## Cr8Ir [I4/mmm], +3% uniaxial deformation along [001]
r2SCAN results
near-Fermi-level density of states (DOS, window half-width ≈ 0.2 eV): 0.956 states/eV per atom
uniaxial tensile stress (negative in compression): 11.74 GPa

## Ti3Rh6MnFe2 [C2/m]
r2SCAN results
remark: not the ground state; doubtful
formation energy from the elements: -0.62 eV/atom

## AgInSn5 [P4/mmm]
PBEsol results
remark: without LO-TO splitting
ω_max(Γ): 126 cm^-1

## CoPtNi2Si4 [Pmm2]
PBEsol results
average volume per atom: 12.0 Å^3/atom

## Ti2NbSiGe5 [C2], under 4 GPa
r2SCAN results
average volume per atom: 15.2 Å^3/atom

## HfTiNi2Si2 [Amm2], +3% (001) biaxial strain, out-of-plane dimension fixed
MGGAC results
remark: doubtful: the average over energy may be far from the value at the Fermi level itself, and can even change the other way
near-Fermi-level density of states (DOS, window half-width ≈ 0.2 eV): 0.499 states/eV per atom

## LaRu3Ni2 [P6/mmm]
MACE-MPA-0 (machine-learned potential) results
formation energy from the elements: -0.01 eV/atom

## C6H14P4O4Te2 [P-1]
rVV10 results
calculated band gap: 0.52 eV